Crystal  Space group  Method  Remark  Electron mean free path at 295 K, as ρλ over the phonon-limited resistivity (xx, along a) [nm]  Electron mean free path at 295 K, as ρλ over the phonon-limited resistivity (yy, along b) [nm]  Electron mean free path at 295 K, as ρλ over the phonon-limited resistivity (zz) [nm]  Current-weighted electron mean free path at 295 K (xx, along a) [nm]  Current-weighted electron mean free path at 295 K (yy, along b) [nm]  Current-weighted electron mean free path at 295 K (zz) [nm]
Sn₄Ni₃  C2/m, no. 12  RPBE + Boltzmann transport  the same calculation in r2SCAN missed its lab check  9.14  9.73  9.19  10.0  10.7  9.94